| Formula | Symmetry | Case | Method | Remark | Result |
|---|---|---|---|---|---|
| ordered Mg0.5Zn0.5O | P6_3mc | Va_O (q = 0) (next to 3 Mg and 1 Zn), 32-atom simulation cell, with respect to the elemental phases | SCAN | doubtful: it includes the strain energy of another functional's geometry | formation energy 5.99 eV |
| Ga2Mo2C | P6_3/mmc | - | OFR2 | - | near-Fermi-level density of states (DOS, window half-width ≈ 0.4 eV) 0.428 states/eV per atom |
| ordered Cd0.75Zn0.25S0.75Te0.25 | Cm | - | LDA | doubtful: it includes the strain energy of another functional's geometry | formation enthalpy -0.54 eV per atom |
| CdB2GeO6 | R-3 | Bi_Cd, 1 out of 4 | r2SCAN | doubtful | substitutional energy 3.34 eV |